DFT results

[r2SCAN meta-GGA] IrPdSi (F-43m, cubic), neutral H interstitial, cell size N_atoms = 48: largest shift of a host atom = 0.091 Å
[r2SCAN+D3(BJ)] VAl₂Cl₈ (C2/c, monoclinic), neutral He interstitial, cell size N_atoms = 44: largest shift of a host atom = 0.783 Å
[r2SCAN meta-GGA] CaSnN₂ (R-3m, rhombohedral), neutral Li interstitial, cell size N_atoms = 28: largest shift of a host atom = 0.237 Å
[r2SCAN meta-GGA] AgCu₆In (P-6m2, hexagonal), neutral C interstitial, cell size N_atoms = 24: largest shift of a host atom = 0.322 Å
[r2SCAN meta-GGA] Y2SSe2 (Cmcm), neutral He interstitial, 30-atom cell: largest shift of a host atom = 0.075 Å
[r2SCAN meta-GGA] Lu₂O₂Se (P6₃/mmc, hexagonal), neutral Lu self-interstitial, cell size N_atoms = 30: largest shift of a host atom = 0.326 Å
[r2SCAN meta-GGA] W₃CrCN₃ (P3m1, trigonal), neutral N self-interstitial, cell size N_atoms = 32: largest shift of a host atom = 0.682 Å
[r2SCAN meta-GGA] Ba₂SrBr₆ (P31m, trigonal), neutral Ba self-interstitial, cell size N_atoms = 27 (remark: doubtful: the result may have an error that comes from the set-up or the analysis): largest shift of a host atom = 1.206 Å